First-principles data

## La3Ru2N6 [I4/mmm]
r2SCAN results
bulk modulus K: 193 GPa

## BaCdO₂ [No. 62]
DD-r2SCANH with spin-orbit coupling results
difference between the lowest direct and fundamental band gaps (E_dir − E_g) in DD-r2SCANH: 0.11 eV

## Sm3Tl4 [R-3]
PBE results
mean atomic volume: 28.7 Å^3/atom

## YAu2Sn [Fm-3m]
r2SCAN results
mass density: 11.65 g/cm3
E_coh per atom: 4.26 eV per atom
electronic density of states at the Fermi level N(E_F): 0.31 per eV per atom

## LaPtSb [F-43m], no spin
r2SCAN results
computed band gap: 0.31 eV

## tetragonal CrB [No. 141]
r2SCAN results
shear modulus of elasticity: 243 GPa
E: 562 GPa

## Mn3Fe2O6 [C2/m], transition: Néel
r2SCAN+U+rVV10 fit to orders, mean field results
Néel temperature in the mean-field approximation from a fit to the energies of magnetic configurations: 585 K

## Heusler Cu₂TiIn
PBE results
shear modulus of elasticity: 46 GPa
E: 122 GPa